| formula | system | theory | ∠(C–Cr–O)_max [°] |
|---|---|---|---|
| gaseous Cr(CO)5(OH2) | name: aquapentacarbonylchromium | ωB97X-D3(BJ) | 178 |